Computed values

Calculations on Sn5Nb16C12 (P-6m2) with r²SCAN+rVV10 yield a net moment of 0.00 μB per atom.
Calculations on Sr4GeP4 (P-43n) with r²SCAN yield a net moment of 0.00 μB per atom.
Calculations on TaMgN2 (I41/amd) with r²SCAN+rVV10 yield a net moment of 0.00 μB per atom.
Calculations on Al3Cu2Ni (P-3m1) with r²SCAN yield a net moment of 0.00 μB per atom.
Calculations on Nb2CsAsSe2 (P-6m2) with r²SCAN+rVV10 yield a net moment of 0.00 μB per atom.
With r²SCAN, we obtain for Ga4Ir3Ru (Im-3m) a net moment of 0.00 μB per atom.
Calculations on Ti3FeMg2N6 (P2/m) with r²SCAN yield a net moment of 0.00 μB per atom.
Calculations on Y2Ca9O12 (C2/m) with r²SCANh yield a net moment of 0.00 μB per atom.
Calculations on Pd6YO8 (Fm-3m) with r²SCAN (remark: the magnetic order is undecided) yield a net moment of 0.05 μB per atom.
With r²SCAN, we obtain for Tl4Al2SiTe2S5 (P-1) a net moment of 0.00 μB per atom.
With r²SCAN+rVV10, we obtain for Au3AgPd4Ni2 (Pmma) (remark: the magnetic order is undecided) a net moment of 0.00 μB per atom.
With r²SCAN, we obtain for ZnHoPO (P63mc) (remark: 4f moments left out) a net moment of 0.00 μB per atom.
With r²SCAN, we obtain for PdCuRbSe5 (P21/m) a net moment of 0.00 μB per atom.
Calculations on CaCs2GeTe2Se2 (Fmm2) with HSE06+D3 yield a net moment of 0.00 μB per atom.
With r²SCAN+U, we obtain for V4Si4O13 (P-1) a net moment of 0.00 μB per atom.
With r²SCAN, we obtain for Ru4SeS7 (R-3) a net moment of 0.00 μB per atom.
With r²SCAN, we obtain for ThRu (Cmcm) a net moment of 0.00 μB per atom.
Calculations on SnMgLiNaSe4 (P21) with r²SCAN+rVV10 yield a net moment of 0.00 μB per atom.
Calculations on ZnBi2O4 (Pnma) with r²SCAN+rVV10 yield a net moment of 0.00 μB per atom.
With r²SCAN, we obtain for Ag6Ca3As4S12 (R3) a net moment of 0.00 μB per atom.
Calculations on Hf10Ta6C15 (Im-3m) with r²SCAN yield a net moment of 0.00 μB per atom.
Calculations on AgLaO3 (Pbcm) with r²SCAN yield a net moment of 0.00 μB per atom.
Calculations on Co8CuLi7C32O32 (R3m) with r²SCAN yield a net moment of 0.00 μB per atom.
Calculations on GaNi2Si3 (P-4m2) with r²SCAN yield a net moment of 0.00 μB per atom.